Calculated properties

Crystal & Symmetry & Case & Functional & Remark & Volume [A^3/atom] \\
\hline
tetragonal ordered Mg$_{0.125}$Hg$_{0.875}$Te & I$\bar{4}$2m, no. 121 & - & r2SCAN & - & 35 \\
rhombohedral ordered Hg$_{0.2}$Zn$_{0.8}$S$_{0.4}$Te$_{0.6}$ & R3m, no. 160 & - & PET-OMAD-S (machine-learned potential) & - & 25 \\
orthorhombic PdCuPTe$_2$ & Cmc2$_1$, no. 36 & - & PBEsol & - & 21 \\
tetragonal ScZrBi & I4/mmm, no. 139 & - & PBEsol & - & 23 \\
monoclinic Pt$_2$TaS$_6$ & C2/m, no. 12 & - & r²SCAN+rVV10 & - & 20 \\
Sr2UMnO6 & Fm-3m & - & r2SCAN & - & 14 \\
trigonal Sr$_3$Ta$_2$ZrO$_9$ & P$\bar{3}$m1, no. 164 & - & HSE06 & - & 13 \\
rhombohedral CdSnO$_3$ & R32, no. 155 & R3 ordering, 75% unlike pairs & SevenNet-l3i5 (machine-learned potential) & - & 14 \\
orthorhombic CoPtNi$_3$Al$_3$ & Amm2, no. 38 & under biaxial strain of +1.5% in the (010) plane & HSE06 & - & 12 \\
orthorhombic Hf$_2$NbGeO$_8$ & Cmmm, no. 65 & - & MACE-MPA-0 (machine-learned potential) & - & 12 \\
trigonal Mg$_2$PbCl$_6$ & P$\bar{3}$1m, no. 162 & under biaxial strain of +1.5% in the (0001) plane & PET-OMAD-S (machine-learned potential) & - & 25 \\
trigonal CaMgCu$_2$As$_2$ & P$\bar{3}$m1, no. 164 & - & MACE-MPA-0 (machine-learned potential) & - & 18 \\
LaLuAl2O6 & P4/mmm & at 6 GPa & vdW-DF2 & - & 11 \\
rhombohedral LiLa$_2$FeO$_6$ & R$\bar{3}$, no. 148 & - & SevenNet-0 (machine-learned potential) & not the ground state & 12 \\
trigonal Fe$_3$Co$_4$Ge$_2$ & P$\bar{3}$m1, no. 164 & - & SevenNet-l3i5 (machine-learned potential) & - & 12 \\
monoclinic Pb$_6$S$_5$Se & C2/m, no. 12 & [100] axis strained uniaxially by -0.8% & HSE06 & - & 27 \\